Calculated properties

compound	space group	theory	result	experiment
tetragonal Fe₃Rh	P4/mmm	DFT (r2SCAN)	μ_0M_s 2.22 T; spin polarization ratio at the Fermi level -35 %	Fe0.75Rh0.25 (alloy): saturation moment per atom 2.39 μB (0 K)
D019 Fe₃Ga	P6₃/mmc	DFT (r2SCAN)	μ_0M_s 1.76 T; spin polarization ratio at the Fermi level -22 %	-
monoclinic Ba₈Ag₂Al	Cm	DFT (r2SCAN)	μ_0M_s 0.011 T; spin polarization ratio at the Fermi level 19 %	-
monoclinic Ce₄TiO₄Se₄	C2/m	DFT (r2SCAN)	μ_0M_s 0.17 T; spin polarization ratio at the Fermi level 100 %	-
monoclinic Rb₂UBr₂Cl₄	C2/m	r2SCAN+U	μ_0M_s 0.075 T	-
monoclinic Rb₃Co₂PaO₆	C2/m	r2SCAN+U	μ_0M_s 0.38 T	-
Mo2MnGaN	P4/mmm	DFT (r2SCAN)	μ_0M_s 0.37 T; spin polarization ratio at the Fermi level -21 %	-
orthorhombic V₁₂ZnAl₃	Pmmm	DFT (r2SCAN)	μ_0M_s 0.41 T; spin polarization ratio at the Fermi level -28 %	-